Compound; Space group; Case; Method; Result; measured
YRhInAl4; P4/mmm; -; DFT (r2SCAN); "cell length a 4.346 Å; c lattice constant 6.977 Å; mass per unit volume 5.224 g/cm^3; mean nearest-neighbor separation 2.693 Å"; -
B3As2Sb; Imm2; under uniaxial strain of +1.5% in the [010] direction; DFT (PBEsol); "cell length a 3.482 Å; lattice parameter b 10.61 Å; c lattice constant 4.912 Å; mass per unit volume 5.564 g/cm^3; mean nearest-neighbor separation 2.107 Å; shortest B nearest-neighbour distance 2.085 Å"; -
MgCdSSe; P4/mmm; -; DFT (r2SCAN); "cell length a 3.880 Å; c lattice constant 5.474 Å; mass per unit volume 4.991 g/cm^3; mean nearest-neighbor separation 2.737 Å"; -
ZrS2 (zirconium disulfide); P63mc; -; HSE06+D3; "cell length a 3.663 Å; c lattice constant 12.12 Å; mass per unit volume 3.665 g/cm^3; mean nearest-neighbor separation 2.556 Å; shortest S nearest-neighbour distance 2.556 Å; d_max from S to its first coordination shell 2.556 Å"; ZrS2 (phase not stated): density 3.87 g/cm³ (hexagonal)